PBEsol run on BiLiTe2 (R3m, no. 160), using the LiInTe2 cell parameters finished: calculated energy gap = 0.0 eV
PBEsol+D3(BJ) run on Cd2OTe (P3m1, no. 156), at 4 GPa finished: calculated energy gap = 0.0 eV